We ran binary-encounter-Bethe (BEB) theory on Hartree-Fock orbitals with an ωB97M-V threshold on gaseous La(OMe)2 (name: dimethoxolanthanum) (remark: not checked against measurements; Hartree-Fock's electronic state may differ from DFT's) and found that its electron-impact ionization rate coefficient (Maxwellian electrons, kT = 2 eV) is 5.2e-15 m³/s, its electron-impact ionization rate coefficient (Maxwellian electrons, kT = 3 eV) is 1.6e-14 m³/s, its electron-impact ionization rate coefficient (Maxwellian electrons, kT = 5 eV) is 4.7e-14 m³/s and its electron-impact ionization rate coefficient (Maxwellian electrons, kT = 10 eV) is 1.4e-13 m³/s.
When a C atom (bonded to 3 H and C, and to Ti of the surface) of intact adsorbed AlEt3 on clean C54-TiSi2(001) (surface coverage 0.64 nm⁻²) is calculated with PBEsol ΔSCF on r2SCAN+rVV10 geometries (remark: not checked against measurements; the thin slab distorts; the surface is metastable, as it has a lower form), the core-level C 1s binding-energy shift (relative to C bonded to 3 H and C in gaseous AlEt3, after adding the adsorbate-free surface's work function) is -1.64 eV.
We ran ωB97M-V//r2SCAN+rVV10 on the reaction O-H* + WF6 → O-WF5* + HF on methylated amorphous SiO2 (a model of SiOCH), with 2.8 Si-CH3 and 1.4 OH per nm² (1.45 nm² cell) (remark: not checked against measurements; one patch of a glass that a learned potential made; the slab may have a lower form) and found that its reaction energy (from the separated reactants to the adsorbed products) is -0.34 eV, its reaction energy (from the separated reactants to the separated products) is -0.22 eV and its desorption energy of the gaseous product is 0.12 eV.
When H2O adsorbed on a full inhibitor layer of CF3COOH (bound by CF3COOH + NH2* → C2O2F3* + NH3; 3.4 per nm²) on amorphous Si3N4 with 4.3 NH2 and 4.3 NH per nm² (1.16 nm² cell, gas at 10 Pa) is calculated with transition-state theory on rev-vdW-DF2//r2SCAN+rVV10 (remark: r2SCAN+rVV10 missed its lab check on layers' densities and losses; one patch of a glass that a learned potential made; the slab has a lower form), the log10 of the equilibrium fractional coverage by the intact molecule, ignoring reactions (250 °C) is -6.1.
We ran HSE06 (partly with r2SCAN force constants) + T-matrix and Boltzmann transport on Sn incorporated on the Al sublattice (Sn(Al)) in α-aluminum(III) oxide (charge state -1, free-carrier scattering neglected, defect concentration 1 × 10²⁰ cm⁻³, directionally averaged) (remark: the same calculation in r2SCAN missed its lab check on dopants that give free carriers; may not be converged in the phonon mesh) and found that its lattice thermal conductivity at 300 K (with only the defect's mass change) is 28.8 W/(m K).
When Pca21-phase Hf0.5Zr0.5O2 doped with 6.25% Gd and 3.12% Ce (cation-site basis) and containing 1.56% compensating O vacancies (O-site basis) (fully relaxed, one Zr15Hf14Gd2CeO63 special quasirandom structure (SQS), single-domain, x_1 along the long axis and x_3 along P, with P referenced to fluorite) is calculated with r2SCAN (remark: not checked against measurements), the piezoelectric constant d33 is -1.8 pm/V, the piezoelectric constant d31 is -2.7 pm/V, the piezoelectric constant d32 is -2.6 pm/V, the piezoelectric constant d15 is -2.6 pm/V, the piezoelectric constant d24 is 8.0 pm/V and the piezoelectric constant d33,f of a clamped film (along c) is -3.44 pm/V.
When an F atom (in HF, which has no bond to the surface; bonded to H; donating an H bond to F) of reacted F2 (split into HF (with H from the slab, with no bond to the surface) and F (on Ru)) on Ru(0001) with 1 ML of H in fcc sites (surface coverage 0.99 nm⁻²) is calculated with r2SCAN ΔSCF on r2SCAN+rVV10 geometries (remark: not checked against measurements; other products may be lower), the core-level F 1s binding-energy shift (relative to F bonded to F in gaseous F2, after adding the adsorbate-free surface's work function) is -6.34 eV, the initial-state part of the F 1s shift (relative to F bonded to F in gaseous F2, after adding the adsorbate-free surface's work function) is -4.37 eV and the final-state (screening) part of the F 1s shift (relative to F bonded to F in gaseous F2, after adding the adsorbate-free surface's work function) is -1.97 eV.
When an O atom (bonded to 1 Ga and 2 Zn; 3.85 Å from the defect) at interstitial H (charge +1; as a hydroxyl; nearest metals Zn at 2.3 Å, Zn at 2.5 Å, In at 2.7 Å, Ga at 2.9 Å and Ga at 3.0 Å) in amorphous 2:2:1 indium-gallium-zinc oxide is calculated with r2SCAN (remark: such values missed their lab check; a learned potential made the glass; includes a lasting rearrangement of the glass), the quadrupole coupling C_Q of ¹⁷O is 2.69 MHz and the field-gradient asymmetry η is 0.73.
When germanium-doped Hf0.5Zr0.5O2 in the polar Pca2_1 phase, Ge on 3.12% of cation sites (fully relaxed, one Zr16Hf15GeO64 special quasirandom structure (SQS), single-domain, x_1 along the long axis and x_3 along P, with P referenced to fluorite) is calculated with r2SCAN (remark: not checked against measurements), the piezoelectric constant d33 is -1.8 pm/V, the piezoelectric constant d31 is -5.2 pm/V, the piezoelectric constant d32 is -2.1 pm/V, the piezoelectric constant d15 is -4.9 pm/V, the piezoelectric constant d24 is 8.8 pm/V and the piezoelectric constant d33,f of a clamped film (along c) is -3.76 pm/V.
We ran HSE06 on r2SCAN+rVV10 geometries on a slab model of the monoclinic ZrO2 (010) surface (P21/c, free-standing, 6 cation layers) (pristine surface, (2×1) cell) (remark: not checked against measurements; the k-mesh can miss a band edge) and found that its ionisation energy (mean of both faces) is 8.93 eV, its electron affinity (mean of both faces) is 3.80 eV and its calculated band gap (counting any surface states) is 5.13 eV.
We ran r2SCAN ΔSCF on an O atom (neighbours Ga at 1.89 Å (which has 5 O), Ga at 1.92 Å (4 O), In at 2.26 Å (6 O), In at 2.26 Å (5 O)) in amorphous oxide of In and Ga in the atomic ratio 1:1 (undefected host, quenched structure no. 4) (remark: not checked against measurements; a learned potential made the glass) and found that its core-level O 1s binding-energy shift (relative to its element's mean in the defect-free film) is 0.80 eV.
When vacant N site near the boundary between SiO2 and GaN(1-100) (depth 1.8 Å in GaN from interface 2, 4 Ga nearest neighbours) is calculated with r2SCAN (remark: one site in one model; not converged with the cell's size; the same calculation in HSE06 missed its lab check), the effective correlation energy U (charge -1) is 1.52 eV.
When the gas-phase reaction MoO2(Me-amd)2 → MoO2(Me-amd) + Me-amd (Me-amd: N,N'-dimethylacetamidinato) is calculated with a collision-limit estimate on PBE0-D3(BJ) (remark: not checked against measurements), the log10 of an upper bound on the high-pressure rate constant in s⁻¹ (200 °C) is -8.2, the log10 of an upper bound on the high-pressure rate constant in s⁻¹ (300 °C) is -3.1 and the log10 of an upper bound on the high-pressure rate constant in s⁻¹ (400 °C) is 0.4.
We ran r2SCAN on a Ga atom (bonded to 4 O; 3.93 Å from the defect) at interstitial H (charge -1; as H on metal; nearest metals Zn at 1.7 Å, Zn at 1.7 Å, Ga at 2.8 Å, Zn at 3.4 Å and Ga at 3.5 Å) in InGaZnO4 in the amorphous phase (remark: not checked against measurements; a learned potential made the glass; usually not the lowest form at this charge; includes a lasting rearrangement of the glass; without the cell's charged background, about 0.2 eV higher per unit of positive charge; with the core hole its sign may differ) and found that its initial-state Ga 1s binding-energy shift (relative to its element's mean in the defect-free film) is -0.38 eV and its initial-state Ga 1s binding-energy shift (relative to the same atom without the defect) is -0.05 eV.
We ran r2SCAN+rVV10 on a slab model of the monoclinic HfO2 (-101) surface (P21/c, free-standing, 6 cation layers) (bare surfaces) (remark: not checked against measurements) and found that its polar displacement of the cations relative to the anions in the film's middle (in-plane magnitude) is 0.064 Å and its polar displacement of the cations relative to the anions in the film's middle (out-of-plane magnitude) is 0.000 Å.
We ran transition-state theory on HSE06-D3(BJ)//r2SCAN+rVV10 on the reaction NH2(g) + H* → NH3(g) (abstraction by a radical) at a surface C atom at a step's edge on step-and-terrace 4H-SiC(0001) surface, H-covered, with a step height of one bilayer (lateral cell area of 2.62 nm²) (remark: r2SCAN+rVV10 missed its lab check on barriers) and found that its log10 of the rate of crossing the barrier in s⁻¹ (from the gas at 1 Torr, per free site, 1100 °C) is 3.2, its log10 of the rate of crossing the barrier in s⁻¹ (from the gas at 1 Torr, per free site, 1350 °C) is 3.4 and its log10 of the rate of crossing the barrier in s⁻¹ (from the gas at 1 Torr, per free site, 1600 °C) is 3.6.
We ran harmonic transition-state theory on RPBE//rev-vdW-DF2 on formation of cyclo[CH2CH2CH2CH2CH]* and H* from cyclo[CH2CH2CH2CH2CH2]* on the Co(0001) facet and found that its log10 of the backward rate constant in s⁻¹ (300 °C, per site at unit coverages) is 9.2 and its log10 of the reaction probability per collision from the gas (300 °C) is -15.6.
When an ordered monolayer of the thiol C18H38S (R-SH → RS* + ½ H2, R = octadecyl) on (111) face of bare copper (coverage 5.21 molecules nm⁻², 2 per surface cell) is calculated with optB88-vdW on rev-vdW-DF2 geometries (remark: this kind of calculation missed its lab check; without the metal adatoms that real thiolates bind; such changes were mostly too negative; noisy by about 0.05 eV), the change in work function on coating is -1.43 eV.
When the reaction SiH4(g) → SiH3* + H* (dissociative adsorption) at the two atoms of one dimer (bare Si and bare Si) on clean (2×1)-reconstructed Si0.25Ge0.75(001) (lateral cell area of 2.51 nm²) is calculated with HSE06-D3(BJ)//r2SCAN+rVV10 (remark: not checked against measurements; one random arrangement of the alloy), the adsorption energy before reaction (negative if bound) is -0.41 eV and the reaction energy (from the separated reactants to the product) is -2.25 eV.
We ran ωB97X-D3(BJ) on gaseous PHF2⁻ (doublet, anion of: difluorophosphine) (remark: the ion is at best metastable) and found that its harmonic wavenumber (mode 1 of 6 in ascending order) is 116 cm-1, its harmonic wavenumber (mode 2 of 6 in ascending order) is 331 cm-1, its harmonic wavenumber (mode 3 of 6 in ascending order) is 421 cm-1, its harmonic wavenumber (mode 4 of 6 in ascending order) is 449 cm-1, its harmonic wavenumber (mode 5 of 6 in ascending order) is 1172 cm-1 and its harmonic wavenumber (mode 6 of 6 in ascending order) is 2365 cm-1.
We ran r2SCAN+rVV10 on the reaction Ti-O + NH3 → Ti-NH2 + H-O of one molecule with one Ti-O bond in TiO2 glass (molecule adsorbed but not yet reacted at one 1.92 Å bond chosen as representative, with 6 O around the target Ti and 3 Ti around the leaving O, at 97° and 155° to the bond) (remark: a learned potential made the glass; other bonds change too) and found that its distance from the attacked Ti to the leaving O is 2.00 Å, its distance from the attacked Ti to the molecule's N is 2.04 Å, its distance from the molecule's N to the transferred H is 1.02 Å and its distance from the leaving O to the transferred H is 2.48 Å.
We ran HSE06 ΔSCF on r2SCAN geometries on the F-Al pair (F(i)–Al(Ge)) in diamond-cubic germanium (at the measured lattice, charge 0, atom: Al with 1 F at 1.74 Å and 3 Ge at 2.41 to 2.42 Å, part of the defect) (remark: such values missed their lab check, which had only other elements; one k-point can split like atoms by about 0.3 eV) and found that its core-level Al 2p binding-energy shift (relative to Al on Ge's site at charge -1) is 0.91 eV.
We ran ωB97M-V//ωB97X-D3(BJ) on the gas-phase DI channel e⁻ + TaCl3I → 2e⁻ + TaCl2I⁺ + Cl (remark: not checked against measurements) and found that its thermochemical threshold energy at 0 K is 11.85 eV.
When the gas-phase reaction [InCl2(OEt)]2 → 2 InCl2(OEt) is calculated with a collision-limit estimate on CCSD(T)//PBE0-D3(BJ) (remark: not checked against measurements), the log10 of an upper bound on the high-pressure rate constant in s⁻¹ (200 °C) is -7.0, the log10 of an upper bound on the high-pressure rate constant in s⁻¹ (300 °C) is -2.2 and the log10 of an upper bound on the high-pressure rate constant in s⁻¹ (400 °C) is 1.2.